Calculated properties

| Compound | System | Functional | Remark | ²⁹Si isotropic hf coupling (A_xx + A_yy + A_zz)/3 [MHz] | Anisotropic ²⁹Si hyperfine constant b (A∥ = a + 2b) [MHz] |
|---|---|---|---|---|---|
| Si | iron in an interstitial position complexed with substitutional germanium, charge +1, spin 3/2, about Cs symmetry, nucleus: Si with 3 Si at 2.35 Å and 1 Ge at 2.39 Å, 4.62 Å from the atom with the most spin | r2SCAN on HSE06 geometries | the isotropic part lacks core polarization | -3.53 | -0.47 |